First-principles data

Compound	Symmetry	Functional	Fröhlich α (electrons)	Electron polaron binding energy E_p [meV]	Polaronic electron mass [m0]	Dimensionless Fröhlich hole–phonon coupling constant	Stabilisation energy of the hole polaron [meV]	Polaronic hole mass [m0]
ordered Mg0.5Cd0.5S	P-4m2	r²SCAN	0.784	33	0.27	1.61	68	1.4